Computed values

When an O atom (bonded to 3 Ga; 2.82 Å from the defect) at interstitial H (charge +1; as a hydroxyl; nearest metals Ga at 2.4 Å, Ga at 2.7 Å, Ga at 3.1 Å, Ga at 3.3 Å and Ga at 3.3 Å) in Ga2O3 in the amorphous state is calculated with LAK on r2SCAN geometries (remark: such values missed their lab check; a learned potential made the glass), the quadrupole coupling C_Q of ¹⁷O is 5.90 MHz.

When an O atom (bonded to 1 In and 2 Ga; 3.46 Å from the defect) at an O vacancy (charge +2; the missing O was bonded to 1 In and 2 Ga; nearest metals In at 2.0 Å, Ga at 2.3 Å, Ga at 2.5 Å, Ga at 3.5 Å and Ga at 3.7 Å) in non-crystalline In–Ga–Zn oxide with [In]:[Ga]:[Zn] = 2:3:1 is calculated with LAK on r2SCAN geometries (remark: such values missed their lab check; a learned potential made the glass; includes a lasting rearrangement of the glass), the quadrupole coupling C_Q of ¹⁷O is 4.20 MHz.

When an O atom (bonded to 2 In, 1 Ga and 1 Zn; 3.84 Å from the defect) at an O vacancy (charge +2; the missing O was bonded to 1 In, 1 Ga and 1 Zn; nearest metals Ga at 2.4 Å, In at 2.5 Å, Zn at 2.6 Å, Ga at 2.8 Å and Zn at 3.3 Å) in amorphous InGaZnO4 of low density (5.24 g/cm³) is calculated with HSE06 on r2SCAN geometries (remark: such values missed their lab check; a learned potential made the glass), the quadrupole coupling C_Q of ¹⁷O is 3.37 MHz.

When an O atom (bonded to 4 Zn; 3.61 Å from the defect) at an O vacancy holding two H (charge 0; as two H on metals; the missing O was bonded to 1 Ga and 3 Zn; nearest metals Ga at 1.6 Å, Zn at 2.1 Å, Zn at 2.2 Å, Zn at 3.0 Å and Zn at 3.5 Å) in amorphous Ga-Zn oxide (Ga:Zn = 1:5) is calculated with HSE06 on r2SCAN geometries (remark: such values missed their lab check; a learned potential made the glass; includes a lasting rearrangement of the glass; the sign means little, as η is near 1), the quadrupole coupling C_Q of ¹⁷O is -1.66 MHz.